Simulation summary

Ag₆InAu (space group P4/mmm, #123)
functional: r²SCAN
computed band gap: 0.00 eV

Au8Ag3Al2 (space group Cmmm), (010) surface, 7.5 Å film
functional: DFT-LDA
computed band gap: 0.00 eV

Zr₄SiC₂P (space group P6̄m2, #187)
functional: HSE
computed band gap: 0.00 eV

BaAg, (010) film, about 10 Å thick, with Cu for the outermost Ag
functional: GGA-PBEsol
computed band gap: 0.00 eV

Na₂LiSc₆Nb₃N₁₂ (space group Fmm2, #42)
functional: HSE
computed band gap: 1.93 eV

(0 1 0)-oriented In₂AlSb₃ surface (space group Imm2, #44), 6.8 Å film
functional: r²SCAN
computed band gap: 0.48 eV

ordered Mg₀.₇₅Hg₀.₂₅S₀.₂₅Se₀.₇₅ (space group Pm, #6)
functional: PBE0-1/3
computed band gap: 3.47 eV

(1 1 0)-oriented Ba₂LaAu surface (space group P4mm, #99), 8.3 Å film
functional: HSE
computed band gap: 0.00 eV

Fe3N2 (space group Pnma), (100) surface, 8.5 Å film
functional: HISS
computed band gap: 0.00 eV

CsOsNO3 (space group Pnma), (010) surface, 3.6 Å film
functional: HISS+SOC
computed band gap: 5.19 eV

MgScGa (space group P6₃/mmc, #194)
functional: HSE
computed band gap: 0.00 eV

YSc₂H₃I₆ (space group Cm, #8)
functional: HSE06+D3(BJ)
computed band gap: 2.91 eV

(1 0 0)-oriented Hf₂CN surface (space group P4/nmm, #129), 8.0 Å film
functional: HSE03+SOC
computed band gap: 0.00 eV

Sc₄AgIn₂Ga (space group R3̄m, #166)
functional: GGA-PBEsol
computed band gap: 0.00 eV

Sr2Zr3O8 (space group C2/m), (110) surface, 5.6 Å film
functional: GGA-PBEsol
computed band gap: 3.56 eV

(0 1 0)-oriented CrPt₅ surface (space group Cmmm, #65), 11.7 Å film
functional: HSE
computed band gap: 0.00 eV

Sc₃Pt₂, (101̄0) surface slab, about 12 Å thick, with Pd for the outermost Pt
functional: HSE12s
computed band gap: 0.00 eV

Ba2YOsO6 (space group Fm-3m), (110) surface, 8.8 Å film
functional: HSE
remark: not the ground state
computed band gap: 0.00 eV

(1 0 0)-oriented ordered CdS₀.₆Se₀.₄ surface (space group Immm, #71), 7.7 Å film
functional: HSE
computed band gap: 1.03 eV

(0 1 0)-oriented CaBiO₃ surface (space group P2₁/c, #14), 6.0 Å film
functional: HISS
computed band gap: 2.65 eV

PbTe, (112̄0) surface slab, about 11 Å thick, with Ge for the outermost Pb
functional: HSE
computed band gap: 0.37 eV

(0 0 1)-oriented TaV₂N surface (space group C2/m, #12), 8.4 Å film
functional: GGA-PBEsol
computed band gap: 0.00 eV

Ti4AlSiN2 (space group P-6m2), (11-20) surface, 4.4 Å film
functional: HSE12s
computed band gap: 0.00 eV

Pd5Zn6 (space group C2/m)
functional: HISS
computed band gap: 0.00 eV